Computed values

Formula  Case  Theory  Remark  Result
bare TiN(100) surface  tris(cyclopentadienyl)lanthanum adsorbed on a full inhibitor layer of aniline (bound by aniline → C6H6N* + ½ H2; 4.5 per nm²), less one molecule per cell,, 1.78 nm² cell  transition-state theory on optB88-vdW//r2SCAN+rVV10  not checked against measurements; with estimated vibrations  kB T² d ln k_des/dT for molecular desorption at 250 °C 1.10 eV; 150 °C rate constant for desorption as the intact molecule, as log10(k/s⁻¹) 4.4; 250 °C rate constant for desorption as the intact molecule, as log10(k/s⁻¹) 7.0; 350 °C rate constant for desorption as the intact molecule, as log10(k/s⁻¹) 8.6
amorphous HfO2 with 6.7 OH per nm²  reaction MoO2Cl2 → MoO2Cl* + Cl* at a full inhibitor layer of 3-hexyne (bound by hexyne + H* → C6H11*; 2.5 per nm²), less one molecule per cell,, 1.19 nm² cell, gas at 10 Pa  transition-state theory on optB88-vdW//r2SCAN+rVV10  not checked against measurements; from a constrained structure, not a true saddle; in the adsorbed product the ligand only bridges to the surface; no saddle was found; one patch of a glass that a learned potential made; the product can fall back, so it assumes a further step that takes 1 s; with estimated vibrations  log10 of the net rate per site in s⁻¹ at 250 °C, ignoring competing reactions 1.0; log10 of the net rate per site in s⁻¹ at 400 °C, ignoring competing reactions -2.3; log10 of the net rate per site in s⁻¹ at 550 °C, ignoring competing reactions -4.3
clean Ru(0001) surface  reaction [C4H7O]* + HfCp2Me2 → Me* + [C4H7O]Hf(C5H5)2Me* (HfCp2Me2 = bis(cyclopentadienyl)dimethylhafnium) at a full inhibitor layer of butanal (bound by butanal → C4H7O* + ½ H2; 3.8 per nm²), 1.57 nm² cell, gas at 10 Pa  transition-state theory on optB88-vdW//r2SCAN+rVV10  not checked against measurements; the product can fall back, so it assumes a further step that takes 1 s; with estimated vibrations  log10 of the net rate per site in s⁻¹ at 150 °C, ignoring competing reactions -2.5; log10 of the net rate per site in s⁻¹ at 250 °C, ignoring competing reactions -4.3; log10 of the net rate per site in s⁻¹ at 350 °C, ignoring competing reactions -5.9
clean Cu(111) surface  HfCl4 adsorbed on a full inhibitor layer of imidazole (bound by imidazole → C3H3N2* + ½ H2; 6.1 per nm²), 1.48 nm² cell  rev-vdW-DF2//r2SCAN+rVV10  not checked against measurements  energy change on adsorption of the intact molecule (negative if bound) -0.40 eV
(2×1)-O/W(110) with 1/2 ML of O at 3-fold sites  reaction [C4H9S]* + Hf(NMe2)4 → NMe2* + [C4H9S]Hf(NMe2)3 (Hf(NMe2)4 = tetrakis(dimethylamido)hafnium) at a full inhibitor layer of butanethiol (bound by BuSH → C4H9S* + ½ H2; 5.3 per nm²), less one molecule per cell,, 1.70 nm² cell  optB88-vdW//r2SCAN+rVV10  not checked against measurements; from a constrained structure, not a true saddle; the reference layer relaxed to a lower form  transition-state level, with the zero of energy at the separated reactants 2.39 eV; activation energy Ea referenced to the adsorbed state 3.23 eV
α-cristobalite SiO₂(101) slab terminated with chlorine at 4.9 atoms/nm²  reaction RuO4 → RuO4 (which only trades O with the surface, and is left with no bond to it), 1.63 nm² cell, gas at 10 Pa  transition-state theory on rev-vdW-DF2//r2SCAN+rVV10  this method missed its lab check on sticking probabilities; with estimated vibrations  log10 of the forward rate constant from the adsorbed state (s⁻¹) at 250 °C -15.0
a-Al₂O₃ with an OH site density of 7.2 sites/nm²  reaction GaCl3 → GaCl2* + Cl* at a full inhibitor layer of aniline (bound by aniline + OH* → C6H6N* + H2O; 4.5 per nm²), 1.11 nm² cell, gas at 10 Pa  transition-state theory on optB88-vdW//r2SCAN+rVV10  not checked against measurements; in the adsorbed product the ligand only bridges to the surface; one patch of a glass that a learned potential made; the product can fall back, so it assumes a further step that takes 1 s; the slab has a lower form; with estimated vibrations  log10 of the net rate per site in s⁻¹ at 150 °C, ignoring competing reactions -15.6; log10 of the net rate per site in s⁻¹ at 250 °C, ignoring competing reactions -15.3; log10 of the net rate per site in s⁻¹ at 350 °C, ignoring competing reactions -15.0
native oxide of Co metal (wurtzite CoO(0001) model, 5.7 bridging OH groups per nm²)  reaction O-H* + MoO2Cl2 → O-MoO2Cl* + HCl at a full inhibitor layer of aniline (bound by aniline + OH* → C6H6N* + H2O; 3.6 per nm²), less one molecule per cell,, 1.40 nm² cell, gas at 10 Pa  transition-state theory on r2SCAN+rVV10  not checked against measurements; the reference layer relaxed to a lower form; with estimated vibrations  log10 of the net rate per site in s⁻¹ at 250 °C, ignoring competing reactions -0.3; log10 of the net rate per site in s⁻¹ at 400 °C, ignoring competing reactions 2.5; log10 of the net rate per site in s⁻¹ at 550 °C, ignoring competing reactions 3.6
(2×1)-reconstructed Si(100) with each dimer capped by one NH₂ and one H (NH₂ groups all on the same side of the row)  reaction N-H* + MoO2Cl2 → N-MoO2Cl* + HCl at a full inhibitor layer of butanethiol (bound by BuSH + NH2* → C4H9S* + NH3; 3.4 per nm²), less one molecule per cell,, 1.18 nm² cell  optB88-vdW//r2SCAN+rVV10  not checked against measurements; an unconfirmed saddle  transition-state level, with the zero of energy at the separated reactants 0.01 eV; activation energy Ea referenced to the adsorbed state 1.27 eV; ΔETS, inhibited minus uninhibited surface, each at its best site 0.71 eV
amorphous Si₃N₄ with 4.3×10¹⁴ cm⁻² NH₂ and 4.3×10¹⁴ cm⁻² NH  reaction C4H11O3Si* + H2O → Si(nBu)(OH)3 + OH* at a full inhibitor layer of butyltrihydroxysilane (bound by Si(nBu)(OH)3 + NH2* → SiC4H11O3* + NH3; 3.4 per nm²), 1.16 nm² cell  HSE06-D3(BJ)//r2SCAN+rVV10  r2SCAN+rVV10 missed its lab check on layers' densities and losses; its edge-sharing tetrahedra may be unusually reactive; one patch of a glass that a learned potential made; the slab has a lower form  activation energy Ea referenced to the adsorbed state 1.83 eV; transition-state level, with the zero of energy at the separated reactants 1.36 eV; energy of the adsorbed products relative to the separated reactants 0.20 eV; reaction energy between isolated reactants and isolated products 1.43 eV; ΔE_des (gaseous product) 1.23 eV
bare Si-Co-Si-terminated CoSi₂(111) surface  tetrakis(dimethylamido)hafnium adsorbed on a full inhibitor layer of butanethiol (bound by BuSH → C4H9S* + H*; 3.6 per nm²), less one molecule per cell,, 1.10 nm² cell  transition-state theory on r2SCAN+rVV10  not checked against measurements; with estimated vibrations  kB T² d ln k_des/dT for molecular desorption at 250 °C 0.96 eV; log10 of the desorption prefactor of the molecularly adsorbed species in s⁻¹ at 250 °C 19.1; 150 °C rate constant for desorption as the intact molecule, as log10(k/s⁻¹) 7.6; 250 °C rate constant for desorption as the intact molecule, as log10(k/s⁻¹) 9.9; 350 °C rate constant for desorption as the intact molecule, as log10(k/s⁻¹) 11.3
amorphous MoO₃ slab with a surface OH density of 4.1 per nm², modeling the native oxide on molybdenum  tricarbonyl(trimethylenemethane)ruthenium adsorbed on a full inhibitor layer of butanethiol (bound by BuSH + OH* → C4H9S* + H2O; 4.1 per nm²), less one molecule per cell,, 1.46 nm² cell, gas at 10 Pa  transition-state theory on HSE06-D3(BJ)//r2SCAN+rVV10  not checked against measurements; one patch of a glass that a learned potential made; with estimated vibrations  base-10 logarithm of the equilibrium fractional coverage of the intact adsorbate at 250 °C, without reactions -7.6
Si₀.₅Ge₀.₅(100) with OH on each dimer's Si and H on its Ge, on alternate sides of the row  reaction O-[C3H9Si]* + Ru(EtCp)2 → O-Ru(EtCp)* + [C3H9Si]EtCp (Ru(EtCp)2 = bis(ethylcyclopentadienyl)ruthenium) at a full inhibitor layer of (dimethylamino)trimethylsilane (bound by SiMe3(NMe2) + H* → SiC3H9* + C2H7N; 3.3 per nm²), less one molecule per cell,, 1.22 nm² cell, gas at 10 Pa  transition-state theory on optB88-vdW//r2SCAN+rVV10  not checked against measurements; from a constrained structure, not a true saddle; one random arrangement of the alloy; with estimated vibrations  log10 of the forward rate constant from the adsorbed state (s⁻¹) at 250 °C -38.0
clean Mo(110) surface  reaction Si(NCO)4 → Si(NCO)3* + NCO* at a full inhibitor layer of butanethiol (bound by BuSH → C4H9S* + ½ H2; 5.9 per nm²), less one molecule per cell,, 1.54 nm² cell  r2SCAN+rVV10  the inhibitors move aside, over an unknown barrier  partial charge of the reacting Mo atom at the transition state from Bader analysis 0.30 e; partial charge of the reacting Si atom at the transition state from Bader analysis 3.25 e; partial charge of the reacting N atom at the transition state from Bader analysis -1.42 e